First-principles data

According to r2SCAN, a Cd atom occupying a Zn lattice site (Cd_Zn) (6-fold site) in NiZn2O4 in Imma (1 out of 8) has a cell length a of 5.815 Å, a lattice constant b of 5.815 Å, a c-axis length of 8.604 Å, an average bond length at the dopant site (6 nearest neighbors) of 2.203 Å and an atomic volume change ΔΩ/Ω_0 of 2.812 %.

At the PBEsol level, a (100)-oriented silver aluminum disulfide surface in Pna21 (9.9 Å thick film) shows a calculated band gap of 1.74 eV. Experimentally, bulk AgAlS2 (chalcopyrite, I-42d) has a band gap of 3.13 eV.

According to HSE06, a neutral Al-on-W antisite (Al_W) in Nb2WAlC2 in P63mc (48-atom cell, μ_i = μ_i(pure element)) (remark: doubtful: it includes the strain energy of another functional's geometry) has a defect formation energy of 0.54 eV.

According to MS-B86bl, a Fe atom occupying a Mn lattice site (Fe_Mn) in B2 MnPd in Pm-3m (1 out of 16) (remark: doubtful) has a net spin magnetization integrated over the cell of 0.862 Bohr magnetons.

According to HSE06, a (010)-oriented Mg2HgS3 surface in Fdd2 (18.2 Å thick film) has a calculated band gap of 2.95 eV.

According to PET-OMat-S (machine-learned potential), BeTl2SiTe4 in I-42m has a cell volume per atom of 30.6 Å3/atom.

At the vdW-DF3-opt1 level, SrPdNiGa5 in Imm2 shows a mean density of states in a window of roughly ±0.2 eV centred on E_F of 0.304 states/eV per atom.

At the r2SCAN level, a vanadium atom occupying a Ti lattice site in TiMoSTe3 in P3m1 (1 out of 4) (remark: doubtful: the moment doesn't fit the electron count, so bands are partly filled on this k-mesh) shows a net spin magnetization integrated over the cell of 1.744 Bohr magnetons and a maximum site-projected spin moment of 1.524 Bohr magnetons.

At the PBEsol level, Ti4C2SbP in P-6m2 shows an E_form of -0.95 eV per atom.

According to PBEsol, the (101) surface of Hf5Fe4Pd in P4/mmm (9.1 Å film) has a mean density of states in a window of roughly ±0.2 eV centred on E_F of 0.858 states/eV per atom and a maximum site-projected spin moment of 1.060 Bohr magnetons.

According to HSE06, a (110)-oriented CdSn4Se5 surface in I4/m (13.2 Å thick film) has a surface formation energy of 0.14 J m⁻².

At the r2SCAN+rVV10 level, a Bi atom occupying a Te lattice site (Bi_Te) (next to 2 Pt and 1 Sn) in SnPtS2Te2 in Imm2 (1 out of 8) shows a mean density of states in a window of roughly ±0.4 eV centred on E_F of 0.242 states/eV per atom.

According to HISS, a free-standing 2D crystal of silicon ditelluride has an E_vac − E_VBM of 5.89 eV.

At the r2SCAN level, a neutral Al interstitial in RuAl5 in I4/mcm (24-atom cell, Ru-rich) shows a defect formation energy of 1.40 eV.

According to HSE06, O substituting for P (site 1 of 2) in La4P3F in Cmmm (1 in 12) has a mean density of states in a window of roughly ±0.4 eV centred on E_F of 0.350 states/eV per atom.

According to EAM (force field), TaPt3Ni in C2/c (remark: without LO-TO splitting) has a highest phonon wavenumber at q = 0 (without LO–TO splitting) of 210 cm-1.

According to r2SCAN+rVV10, Zr4OsRu3Fe4Sn4 in P-43m has a ZrRuFeSn–ZrOsFeSn mixing energy (P-43m endmembers as reference) of 1.821 meV/atom.

At the r2SCAN level, a (110)-oriented MnAlSi surface in I4mm (6.4 Å thick film) (remark: doubtful) shows a work function of 4.23 eV.

According to HSE06, a Cd atom occupying a Ga lattice site (Cd_Ga) (12-fold site) in YCu4Ga6 in P-6m2 (1 out of 18) has a substitution energy E_sub of 0.22 eV.

According to HISS, the (100) surface of TiRhPtZn in I-4m2 (4.0 Å film) has a mean density of states in a window of roughly ±0.2 eV centred on E_F of 0.499 states/eV per atom.

At the HSE06 level, a (100)-oriented IrPtNi2Al4 surface in I4mm (8.1 Å thick film) shows a mean density of states in a window of roughly ±0.2 eV centred on E_F of 0.299 states/eV per atom.

At the vdW-DF-C09 level, Zr4C2N in Cmmm shows a mean density of states in a window of roughly ±0.4 eV centred on E_F of 0.337 states/eV per atom.

At the PBEsol level, a (100)-oriented orthorhombic perovskite lanthanum yttriate surface (6.0 Å thick film) shows an EA of 2.14 eV.

At the PBEsol level, a neutral Al-on-Sn antisite (Al_Sn) (4-fold site) in La2Ir4AlSn3 in P-4m2 (30-site supercell) shows a mean density of states in a window of roughly ±0.4 eV centred on E_F of 0.602 states/eV per atom.

At the PBEsol+DMFT level, TaV5W6 in Immm shows a largest local d moment surviving at long times in the paramagnet of 0.121 Bohr magnetons, a largest instantaneous d-shell magnetic moment of 1.787 Bohr magnetons and a quasiparticle mass renormalization of 1.101.

At the optB86b-vdW level, Ga5Al3As4Sb4 in Cm (remark: doubtful: it includes the strain energy of another functional's geometry) shows an E_form of -0.23 eV per atom.

According to r2SCAN, a Be atom occupying a Ru lattice site (Be_Ru) in CsCl-type TiRu (1 out of 16) (remark: doubtful: it includes the strain energy of another functional's geometry) has a substitution energy E_sub of 1.61 eV.

According to PET-MAD-S 1.6 (machine-learned potential), CdHgZn2TeSe3 in Pm has a bulk elastic modulus of 49 GPa.

According to HSE06, a Co atom occupying a Ni lattice site (Co_Ni) in Rb3NiO2 in P42/mnm (1 out of 4) has a calculated largest energy gap near the Fermi level of 2.349 eV, a calculated E_LUMO − E_HOMO of 2.349 eV, a net spin magnetization integrated over the cell of 5 Bohr magnetons and a maximum site-projected spin moment of 1.878 Bohr magnetons.

According to PBEsol, Co2PtNi3 in R-3m (remark: without LO-TO splitting) has a highest phonon wavenumber at q = 0 (without LO–TO splitting) of 290 cm-1.

According to r2SCAN+SOC, P substituting for Si in Zr2TaSiC4 in P3m1 (1 in 4) has a mean density of states in a window of roughly ±0.4 eV centred on E_F of 0.337 states/eV per atom.

According to HSE06, Sb substituting for In in YInO3 in Pnma (1 in 8) has a cell length a of 5.796 Å, a lattice constant b of 8.233 Å, a c-axis length of 5.487 Å, an average bond length at the dopant site (6 nearest neighbors) of 2.251 Å and an atomic volume change ΔΩ/Ω_0 of 1.647 %.